Calculated properties

According to r²SCAN, CaEuPb$_{2}$ in P4/mmm, no. 123 has a states at the Fermi level per eV per atom of its element (Ca 3d) of 0.19, a states at the Fermi level per eV per atom of its element (Eu 5d) of 0.23, a states at the Fermi level per eV per atom of its element (Eu 4f) of 0.29, a states at the Fermi level per eV per atom of its element (Pb 6s) of 0.040 and a states at the Fermi level per eV per atom of its element (Pb 6p) of 0.39. At the r2SCAN+rVV10 level, AgI$_{2}$Br$_{4}$ in P1, no. 1 shows a states at the Fermi level per eV per atom of its element (Ag 4d) of 0.29, a states at the Fermi level per eV per atom of its element (I 5p) of 0.37 and a states at the Fermi level per eV per atom of its element (Br 4p) of 0.21. At the r²SCAN level, ScPt3Zn2 in P4/mmm shows a states at the Fermi level per eV per atom of its element (Sc 3d) of 0.60, a states at the Fermi level per eV per atom of its element (Pt 5d) of 0.20 and a states at the Fermi level per eV per atom of its element (Zn 3d) of 0.007. According to r²SCAN, La5In in P-62m has a states at the Fermi level per eV per atom of its element (La 5d) of 1.31, a states at the Fermi level per eV per atom of its element (La 4f) of 0.15, a states at the Fermi level per eV per atom of its element (In 5s) of 0.044 and a states at the Fermi level per eV per atom of its element (In 5p) of 0.46.